Computed values

diamond (C), Be-Sn pair (Be(C)–Sn(C)), charge -1, spin 1/2, about C3v symmetry, nucleus: C with 4 C at 1.52 to 1.54 Å, 3.51 Å from the atom with the most spin, mean of 3 alike | hybrid DFT (HSE06) | smallest-magnitude principal value of the ¹³C hyperfine tensor: 31.7 MHz | middle principal component of the carbon-13 HFC tensor (ordered by magnitude): 32.3 MHz | A(¹³C) principal value (largest in magnitude): 39.7 MHz | core spin-polarisation contribution to the ¹³C Fermi contact term: -2.01 MHz
4H-SiC, Be-Sc pair (Be(Si)–Sc(Si)), 4H polytype, charge 0, spin 1/2, on the quasi-cubic site of Si and the quasi-cubic site of Si, about C1 symmetry, nucleus: C with 1 C at 1.50 Å, 1 Be at 1.89 Å, 2 Si at 1.95 Å and 1 Sc at 2.40 Å, 1.5 Å from the atom with the most spin | hybrid DFT (HSE06) | smallest-magnitude principal value of the ¹³C hyperfine tensor: 2.87 MHz | middle principal component of the carbon-13 HFC tensor (ordered by magnitude): 3.09 MHz | A(¹³C) principal value (largest in magnitude): 72.5 MHz | core spin-polarisation contribution to the ¹³C Fermi contact term: -25.7 MHz